DFT results

- Cs₂PbCl₂At₂ (No. 139): HSE12s (remark: without LO-TO splitting) maximum zone-center phonon frequency (no LO-TO splitting) 99 cm⁻¹
- NaLiMgSe₂ (No. 156), constrained to the NaLiMgS₂ lattice: hybrid DFT (HSE06) calculated energy gap 3.6 eV